First-principles data

Crystal  Space group  Theory  Result
RhTa7Nb7ReO40  Cm  r2SCANh  computed energy gap including spin-orbit interaction 2.57 eV; ρ_calc 4.77 g cm⁻³; E_hull (compound itself excluded from the hull) 86 meV atom⁻¹
Sr3CdSn12O16  P3, no. 143  HSE06  computed energy gap including spin-orbit interaction 2.41 eV; ρ_calc 5.65 g cm⁻³; E_hull (compound itself excluded from the hull) 93 meV atom⁻¹
Tl3In(PO4)4  P2/m, no. 10  HSE06  computed energy gap including spin-orbit interaction 2.90 eV
ordered GaSb0.125As0.875  Pmn21, no. 31  HSE06  computed energy gap including spin-orbit interaction 0.43 eV
Li6Mg6In6Te17Se  P1, no. 1  HSE06  computed energy gap including spin-orbit interaction 2.20 eV
ordered CuGaW1.5Mo0.5O8  Pc, no. 7  HSE06  computed energy gap including spin-orbit interaction 1.78 eV; ρ_calc 7.44 g cm⁻³; E_hull (compound itself excluded from the hull) 56 meV atom⁻¹
Ca15PbO16  Im-3m, no. 229  HSE06  computed energy gap including spin-orbit interaction 3.79 eV; ρ_calc 3.92 g cm⁻³; E_hull (compound itself excluded from the hull) 26 meV atom⁻¹
Al15Ti8IrO40  P1  HSE06  computed energy gap including spin-orbit interaction 2.65 eV; ρ_calc 4.12 g cm⁻³; E_hull (compound itself excluded from the hull) 38 meV atom⁻¹
AlNb8B7O32  I-42m, no. 121  r2SCANh  computed energy gap including spin-orbit interaction 4.04 eV; ρ_calc 5.21 g cm⁻³; E_hull (compound itself excluded from the hull) 28 meV atom⁻¹
As23Se2S24Br23  P1, no. 1  HSE06+D3  computed energy gap including spin-orbit interaction 1.78 eV; ρ_calc 4.21 g cm⁻³; E_hull (compound itself excluded from the hull) 24 meV atom⁻¹
Sr32Ge8N31Cl  P1, no. 1  r2SCANh  computed energy gap including spin-orbit interaction 1.24 eV; ρ_calc 4.87 g cm⁻³; E_hull (compound itself excluded from the hull) 71 meV atom⁻¹
TiSn7O16  Immm, no. 71  HSE06  computed energy gap including spin-orbit interaction 3.39 eV
ordered Cs2LiGa0.75Al0.25As2  C2, no. 5  HSE06+D3  computed energy gap including spin-orbit interaction 1.72 eV; ρ_calc 4.97 g cm⁻³; E_hull (compound itself excluded from the hull) 0 meV atom⁻¹
Y11Al23Ge2N36  P1, no. 1  r2SCANh  computed energy gap including spin-orbit interaction 1.55 eV; ρ_calc 4.22 g cm⁻³; E_hull (compound itself excluded from the hull) 121 meV atom⁻¹
Ga23Sn6IrO48  Cm, no. 8  r2SCANh  computed energy gap including spin-orbit interaction 1.55 eV; ρ_calc 6.07 g cm⁻³; E_hull (compound itself excluded from the hull) 16 meV atom⁻¹
ordered In0.9375Ga0.0625N  P3m1, no. 156  HSE06  computed energy gap including spin-orbit interaction 0.79 eV
LiZn4AuSi4F30  P1, no. 1  HSE06  computed energy gap including spin-orbit interaction 3.64 eV
Li3AgIn4S8  P-4  HSE06  computed energy gap including spin-orbit interaction 2.67 eV
Ba23HgSb8(BO3)8  P3m1, no. 156  HSEsol  computed energy gap including spin-orbit interaction 0.57 eV; ρ_calc 5.09 g cm⁻³; E_hull (compound itself excluded from the hull) 46 meV atom⁻¹
TlCa5Ge9O24  Cm, no. 8  HSE06  computed energy gap including spin-orbit interaction 1.83 eV; ρ_calc 5.21 g cm⁻³; E_hull (compound itself excluded from the hull) 43 meV atom⁻¹
Li2Ca13Ge18N32  C2  HSE06  computed energy gap including spin-orbit interaction 3.08 eV
Zn15Ti16RuO48  R3, no. 146  HSEsol  computed energy gap including spin-orbit interaction 2.44 eV; ρ_calc 5.41 g cm⁻³; E_hull (compound itself excluded from the hull) 23 meV atom⁻¹
NaCa3MnMo3O16  P-4  HSE06  computed energy gap including spin-orbit interaction 2.26 eV
Cu4Mg8Al3GeSe16  P-42m, no. 111  r2SCANh  computed energy gap including spin-orbit interaction 0.80 eV
Ca15RuO16  Im-3m, no. 229  HSE06  computed energy gap including spin-orbit interaction 3.59 eV
Sr15SnW8O40  P1, no. 1  r2SCANh  computed energy gap including spin-orbit interaction 3.22 eV; ρ_calc 6.62 g cm⁻³; E_hull (compound itself excluded from the hull) 29 meV atom⁻¹
AgAu6Sc7O14  P63/m  HSE06  computed energy gap including spin-orbit interaction 2.94 eV
RbNa6Zn8InF24  R3, no. 146  HSE06  computed energy gap including spin-orbit interaction 4.35 eV
Ag15Mg8InGe8Se32  P2, no. 3  HSEsol  computed energy gap including spin-orbit interaction 0.86 eV; ρ_calc 5.16 g cm⁻³; E_hull (compound itself excluded from the hull) 33 meV atom⁻¹
ScIn7O12  R-3, no. 148  HSE06  computed energy gap including spin-orbit interaction 3.06 eV
PbCu16Zn8Si7Te16S16  P2, no. 3  r2SCANh  computed energy gap including spin-orbit interaction 0.83 eV; ρ_calc 5.25 g cm⁻³; E_hull (compound itself excluded from the hull) 69 meV atom⁻¹
Zn31SnTe32  P-43m  HSE06  computed energy gap including spin-orbit interaction 1.20 eV